Simulation summary

Calculations on Rb₆Si₁₀O₂₃ (Amm2) with r2SCANh yield a calculated smallest direct gap of 6.10 eV, a calculated band gap with SOC of 6.00 eV, a calculated density of 3.15 g/cm³ and a decomposition energy ΔEd (compound minus competing phases) of 1 meV per atom.

Calculations on antifluorite dilithium selenide with HSE06 yield a calculated smallest direct gap of 4.39 eV.